## BaLa₂TiO₆ (space group No. 7)
MPB, on r2SCAN with the gap of HSE06 results
shortest wavelength at which a waveguide's dispersion is anomalous: 613 nm

## ThSeS (space group F-43m)
MPB, on r2SCAN with the gap of HSE06 results
shortest wavelength at which a waveguide's dispersion is anomalous: 694 nm